[r2SCAN+rVV10] low-k organosilicate glass (SiCOH) with a 2:3 CH3:Si ratio (Si27C18O45H54 supercell), reaction Si-CH3 + H2S → Si-SH + CH4 of one molecule with one Si-CH3 bond, at one 1.84 Å bond picked for a low product, with the attacked Si bonded to 3 O and 1 C, and the leaving C to 3 H and 1 Si at angles of 110°, 111° and 111° to the bond, before the molecule comes (remark: the glass is a bond-switching model): partial charge of the attacked silicon from Bader analysis = 3.16 e, Bader charge of the leaving carbon = -0.77 e
[r2SCAN+rVV10] a-SiCN:H (39 at.% H, Si36N22C28H54), reaction Si-C + H2O → Si-OH + H-C of one molecule with one Si-C bond, at one 1.89 Å bond picked for a low product, with the attacked Si bonded to 1 H, 1 N and 2 C, and the leaving C to 1 H and 3 Si at angles of 90°, 110° and 146° to the bond, before the molecule comes (remark: the glass is a bond-switching model): partial charge of the attacked silicon from Bader analysis = 2.83 e, Bader charge of the leaving carbon = -2.11 e
[r2SCAN+rVV10] hydrogenated amorphous silicon carbide (SiC:H) with 42% H (modelled as Si40C44H60), reaction Si-C + HF → Si-F + H-C of one molecule with one Si-C bond, at one 1.95 Å bond picked as typical, with the attacked Si bonded to 1 H and 3 C, and the leaving C to 4 Si at angles of 108°, 109° and 110° to the bond, at the transition state (remark: the glass is a bond-switching model; the highest of 2 saddles; a higher saddle may lie on the way): partial charge of the attacked silicon from Bader analysis = 2.71 e, Bader charge of the leaving carbon = -2.45 e, Bader effective charge of the F atom originating from the molecule = -0.79 e, q_Bader(transferred H) = 0.45 e
[r2SCAN+rVV10] amorphous SiOCN (hydrogen content 11 at.%, cell composition Si40O40N18C10H14), reaction Si-N + H2O → Si-OH + H-N of one molecule with one Si-N bond, at one 1.75 Å bond picked for a low product, with the attacked Si bonded to 2 O and 2 N, and the leaving N to 3 Si at angles of 125° and 126° to the bond, with the molecule beside it, before it reacts (remark: the glass is a bond-switching model): partial charge of the attacked silicon from Bader analysis = 3.18 e, Bader charge of the leaving nitrogen = -2.29 e, Bader effective charge of the O atom originating from the molecule = -1.27 e, q_Bader(transferred H) = 0.63 e
[r2SCAN+rVV10] FSG (SiOF) with 7 at.% F (modeled as Si36F8O68), reaction Si-F + HF → Si-F + HF of one molecule with one Si-F bond, at one 1.58 Å bond picked for a low transition state, with the attacked Si bonded to F at 1.58, O at 1.60, O at 1.61 and O at 1.61 Å, and the leaving F to Si at 1.58 Å, the 1st of 2 such, with the molecule beside it, before it reacts (remark: the glass is a bond-switching model): partial charge of the attacked silicon from Bader analysis = 3.28 e, Bader charge of the leaving fluorine = -0.85 e, Bader effective charge of the F atom originating from the molecule = -0.80 e, q_Bader(transferred H) = 0.78 e
[r2SCAN+rVV10] a-SiO2 with OH:Si = 1:6 (Si36O75H6 cell), reaction Si-OH + H2O → Si-OH + H2O of one molecule with one Si-OH bond, at one 1.62 Å bond picked for a low transition state, with the attacked Si bonded to 4 O, and the leaving O to 1 H and 1 Si at an angle of 114° to the bond, with the molecule beside it, before it reacts (remark: the glass is a bond-switching model): partial charge of the attacked silicon from Bader analysis = 3.25 e, Bader charge of the leaving oxygen = -1.47 e, Bader effective charge of the O atom originating from the molecule = -1.27 e, q_Bader(transferred H) = 0.63 e
[r2SCAN+rVV10] amorphous silicon oxycarbide with 9% C and no H (modelled as Si42C10O64), reaction Si-O + H2 → Si-H + H-O of one molecule with one Si-O bond, at one 1.67 Å bond picked for a low transition state, with the attacked Si bonded to 4 O, and the leaving O to 2 Si at an angle of 158° to the bond, with the molecule beside it, before it reacts (remark: the glass is a bond-switching model): partial charge of the attacked silicon from Bader analysis = 3.26 e, Bader charge of the leaving oxygen = -1.63 e, Bader charge of the molecule-derived attacking H = -0.01 e, q_Bader(transferred H) = 0.02 e
[r2SCAN+rVV10] hydrogenated amorphous silicon carbonitride (SiCN:H) with 21% H (modelled as Si46N32C26H28), reaction Si-C + HF → Si-F + H-C of one molecule with one Si-C bond, at one 1.91 Å bond picked as typical, with the attacked Si bonded to 2 N and 2 C, and the leaving C to 1 H and 3 Si at angles of 97°, 112° and 127° to the bond, in the product (remark: the glass is a bond-switching model): partial charge of the attacked silicon from Bader analysis = 2.99 e, Bader charge of the leaving carbon = -1.32 e, Bader effective charge of the F atom originating from the molecule = -0.87 e, q_Bader(transferred H) = -0.08 e
[r2SCAN+rVV10] borophosphosilicate glass (Si28B6P4O75, B:P:Si = 3:2:14), reaction Si-O + H2O → Si-OH + H-O of one molecule with one Si-O bond, single site picked for low TS energy, d(Si–O) = 1.62 Å, attacked Si coordination 4 O, leaving O coordination 2 Si, ∠Si–O–Si = 133°, results at the TS (remark: the glass is a bond-switching model): partial charge of the attacked silicon from Bader analysis = 3.26 e, Bader charge of the leaving oxygen = -1.55 e, Bader effective charge of the O atom originating from the molecule = -1.44 e, q_Bader(transferred H) = 0.67 e
[r2SCAN+rVV10] amorphous SiOₓ with x = 1.5 (modelled as Si44O66), reaction Si-Si + H2O → Si-OH + H-Si of one molecule with one Si-Si bond, at one 2.41 Å bond picked for a low transition state, with the attacked Si bonded to 2 O and 2 Si, and the leaving Si to 4 Si at angles of 97°, 118° and 121° to the bond, in the product (remark: the glass is a bond-switching model): partial charge of the attacked silicon from Bader analysis = 2.44 e, Bader charge of the leaving silicon = 0.90 e, Bader effective charge of the O atom originating from the molecule = -1.47 e, q_Bader(transferred H) = -0.62 e
[r2SCAN+rVV10] OSG (SiCOH) with one methyl group per Si atom (modeled as Si22C22O33H66), reaction Si-CH3 + HCl → Si-Cl + CH4 of one molecule with one Si-CH3 bond, at one 1.85 Å bond picked for a low product, with the attacked Si bonded to 2 O and 2 C, and the leaving C to 3 H and 1 Si at angles of 110°, 111° and 112° to the bond, with the molecule beside it, before it reacts (remark: the glass is a bond-switching model): partial charge of the attacked silicon from Bader analysis = 3.05 e, Bader charge of the leaving carbon = -0.72 e, Bader effective charge of the Cl atom originating from the molecule = -0.30 e, q_Bader(transferred H) = 0.30 e
[r2SCAN+rVV10] carbon-doped oxide (SiCOH) with one CH3 for every three Si (amorphous Si30C10O55H30 model), reaction Si-O + HF → Si-F + H-O of one molecule with one Si-O bond, at one 1.63 Å bond picked for a low product, with the attacked Si bonded to 3 O and 1 C, and the leaving O to 2 Si at an angle of 151° to the bond, at the transition state (remark: the glass is a bond-switching model): partial charge of the attacked silicon from Bader analysis = 3.13 e, Bader charge of the leaving oxygen = -1.57 e, Bader effective charge of the F atom originating from the molecule = -0.81 e, q_Bader(transferred H) = 0.69 e
[r2SCAN+rVV10] organosilicate glass (SiCOH) with CH2 as a quarter of its bridges (modelled as Si32C16O48H32), reaction Si-O + H2 → Si-H + H-O of one molecule with one Si-O bond, at one 1.63 Å bond picked as typical, with the attacked Si bonded to 4 O, and the leaving O to 2 Si at an angle of 144° to the bond, before the molecule comes (remark: the glass is a bond-switching model): partial charge of the attacked silicon from Bader analysis = 3.28 e, Bader charge of the leaving oxygen = -1.64 e
[r2SCAN+rVV10] SiO2 (amorphous, low density), reaction Si-O + HF → Si-F + H-O of one molecule with one Si-O bond, at the top of the reaction barrier for one typical 1.62 Å bond, first shell of attacked Si: 4 O, of departing O: 2 Si, starting angle at O 125° (remark: the glass is a bond-switching model; the attacked bond doesn't fully break): partial charge of the attacked silicon from Bader analysis = 3.27 e, Bader charge of the leaving oxygen = -1.58 e, Bader effective charge of the F atom originating from the molecule = -0.81 e, q_Bader(transferred H) = 0.70 e
[r2SCAN+rVV10] amorphous hydrogenated silicon-rich nitride (SiN:H) with 13 atomic percent hydrogen (simulation cell Si52N56H16), reaction Si-Si + H2O → Si-OH + H-Si of one molecule with one Si-Si bond, at one 2.6 Å bond picked for a low transition state, with the attacked Si bonded to 2 N and 2 Si, and the leaving Si to 1 N and 3 Si at angles of 109°, 112° and 126° to the bond, with the molecule beside it, before it reacts (remark: the glass is a bond-switching model): partial charge of the attacked silicon from Bader analysis = 1.66 e, Bader charge of the leaving silicon = 0.94 e, Bader effective charge of the O atom originating from the molecule = -1.28 e, q_Bader(transferred H) = 0.60 e